rock-salt HfN in Fm-3m by GGA-PBE => calculated density 13.58 g/cc, average nearest-neighbor distance 2.274 angstrom, cell length a 4.549 angstrom, ⟨dNN⟩ (Hf site, 6-fold coordination) 2.274 angstrom [lab value: density 13.8 g/cm³ (NaCl type, X-ray density), a = 4.524 Å (B1 (NaCl))]
ordered Cd0.5Mg0.5Al2O4 in F-43m, cubic by GGA-PBE => calculated density 4.277 g/cc, average nearest-neighbor distance 1.960 angstrom, cell length a 8.333 angstrom, ⟨dNN⟩ (Mg site, 4-fold coordination) 2.009 angstrom
CNbPbSn in P3m1, trigonal by GGA-PBE => calculated density 8.067 g/cc, average nearest-neighbor distance 2.326 angstrom, cell length a 3.407 angstrom, lattice constant c 8.820 angstrom, mean first-shell distance ⟨R⟩ for the Nb site 1.948 angstrom
ordered Mg0.75Cd0.25O in Cm, monoclinic by GGA-PBEsol => calculated density 4.226 g/cc, average nearest-neighbor distance 2.058 angstrom, cell length a 10.73 angstrom, b-axis lattice constant 3.580 angstrom, lattice constant c 10.77 angstrom, β (conventional cell) 108.7 deg